Simulation summary

* Mg2SSe (P-4m2, no. 115), [001] axis strained uniaxially by +1.2%: DD-PBE0 calculated band gap 4.3 eV
* SrAgSCl (P4/nmm, no. 129), [001] axis strained uniaxially by -1.2%: r²SCAN+D3(BJ)-ATM calculated band gap 1.7 eV
* La3In2 (I4/mmm, no. 139): PBEsol calculated band gap 0.0 eV
* NbRu2In (I4/mmm, no. 139): HSE12s (remark: doubtful) calculated band gap 0.3 eV
* CsAu3Se2 (P-3m1, no. 164), lattice parameters set to CsAu3Te2 values: r²SCAN50 calculated band gap 5.9 eV
* CaCu2SiSe4 (I-42m): PBEsol+SOC calculated band gap 1.0 eV
* CsMg4PAs2 (P4/mmm, no. 123), (100)-plane biaxial strain: -1%: DD-PBE0 calculated band gap 2.1 eV
* Ca2In4SO7 (R3m): r²SCAN+D3(BJ)-ATM calculated band gap 2.0 eV